| crystal | system | theory | remark | result |
|---|---|---|---|---|
| gallium zinc oxide (amorphous, 1 Ga per 2 Zn) | Ga atom (bonded to 4 O; 3.32 Å from the defect) at an O vacancy holding one H (charge +1; as H on metal; the missing O was bonded to 1 Ga and 2 Zn; nearest metals Ga at 1.7 Å, Zn at 1.9 Å, Zn at 3.3 Å, Zn at 3.3 Å and Ga at 3.3 Å) | r2SCAN meta-GGA | such values missed their lab check; a learned potential made the glass | quadrupole coupling C_Q of ⁷¹Ga -20.4 MHz; field-gradient asymmetry η 0.89 |
| gallium zinc oxide (amorphous, 2 Ga per 1 Zn) | Ga atom (bonded to 4 O; 2.49 Å from the defect) at interstitial H (charge -1; as a hydroxyl; nearest metals Zn at 2.3 Å, Ga at 2.4 Å, Ga at 2.5 Å, Zn at 2.6 Å and Ga at 3.3 Å) | LAK on r2SCAN geometries | such values missed their lab check; a learned potential made the glass; it may ionize in a larger cell; metals trap two of the electrons | quadrupole coupling C_Q of ⁷¹Ga 12.0 MHz |